Simulation summary

Compound & Symmetry & Method & Mass per unit volume [g/cc] & Cohesion energy [eV atom⁻¹] \\
\hline
Sr3As8P6 & P21/c & r2SCAN+rVV10 & 4.10 & 3.56 \\